Computed values

We ran HSE06 on Na7LiGe2O8 (P1) and found that its calculated least direct gap is 4.78 eV.
When Ra4BaS5 (P6_3/mmc) is calculated with HSE06, the calculated least direct gap is 3.22 eV.
When SrCaVO4 (C2) is calculated with r²SCAN+U, the calculated least direct gap is 1.05 eV.
We ran PBE0 on beta1-K2ThF6 and found that its calculated least direct gap is 9.72 eV, its density is 4.84 g/cm³ and its energy above competing phases is -16 meV/atom. In experiments on it, the density is 4910 kg/m³ (hexagonal).
We ran HSE06 on Y2MoO6 (C2/m) and found that its calculated least direct gap is 2.91 eV.
We ran HSE06 on Ag2Te4IBr (C2) and found that its calculated least direct gap is 1.72 eV.
We ran HSE06 on BaLu2Te4 (Cmcm) and found that its calculated least direct gap is 1.53 eV.
We ran PBE on CaYON (P2_1/c) and found that its calculated least direct gap is 1.60 eV.
We ran HSE06 on BaHgInF7 (P1) and found that its calculated least direct gap is 4.96 eV, its density is 6.37 g/cm³ and its energy above competing phases is 41 meV/atom.
When K2NaSbS3 (Cc) is calculated with HSE06, the calculated least direct gap is 3.40 eV.
We ran HSE06 on GeAs2S5 (P2_1) and found that its calculated least direct gap is 3.35 eV.
We ran HSE06 on NaBeBN2 (Pbcm) and found that its calculated least direct gap is 3.07 eV.
We ran HSE06 on B3O4NH2 (P1) and found that its calculated least direct gap is 9.09 eV and its density is 2.99 g/cm³.
When TcP4 (Pbca) is calculated with HSE06, the calculated least direct gap is 1.61 eV.
When Ba2SrF6 (Fm-3m) is calculated with r²SCAN+U, the calculated least direct gap is 6.17 eV.
We ran HSE06 on K2Sc2GeTe5 (R3m) and found that its calculated least direct gap is 2.03 eV.
When Ca(OH)2·H2O (C2/m) is calculated with r²SCAN+rVV10, the calculated least direct gap is 4.97 eV.
When NaBaBi (P-62m) is calculated with HSEsol, the calculated least direct gap is 0.89 eV, the calculated band gap with spin-orbit coupling is 0.45 eV, the density is 5.70 g/cm³ and the energy above competing phases is -80 meV/atom.
We ran PBE on Ba2MgAs2 (Ibam) and found that its calculated least direct gap is 0.72 eV.
We ran HSE06 on SmTiO3Cl (C2/m) (remark: 4f levels left out) and found that its calculated least direct gap is 5.01 eV.
We ran HSE06 on Cs2SnSe3 (C2/m) and found that its calculated least direct gap is 2.80 eV.
When Ba3TaVO8 (P-3) is calculated with HSE06, the calculated least direct gap is 4.64 eV.
We ran r²SCANh on Cd2HfSnO6 (R3) and found that its calculated least direct gap is 3.64 eV, its density is 7.90 g/cm³ and its energy above competing phases is 42 meV/atom.
We ran r²SCAN+rVV10 on NaCl-type manganese(II) telluride and found that its calculated least direct gap is 1.43 eV. In the lab, MnTe (NiAs type, P63/mmc) shows a smallest direct gap of 1.3 eV (approximate).